First-principles data

compound & method & remark & static relative permittivity ε_r \\
\hline
a-Ta0.63Hf0.24Si0.13O2.315 & r2SCAN & a learned potential made the glass & 13.1 \\
a-Ta0.52Ba0.27Te0.21O1.99 & r2SCAN & a learned potential made the glass & 16.1 \\
a-In0.13Si0.22Te0.42Se0.23 & r2SCAN & a learned potential made the glass & 11.1 \\
a-Hf0.4Ba0.34La0.26O1.53 & r2SCAN & a learned potential made the glass & 18.4 \\
amorphous Si53N47 at 2.685 g/cm³ & r2SCAN & a learned potential made the glass & 10.4 \\
amorphous Zn62Ga26In12 oxide & r2SCAN & a learned potential made the glass & 13.0 \\
amorphous hafnium aluminum oxynitride (Al/(Hf+Al) = 0.14, N/(N+O) = 0.15) & r2SCAN & a learned potential made the glass & 20.2 \\
amorphous Al64Y36 oxide & r2SCAN & a learned potential made the glass & 12.9 \\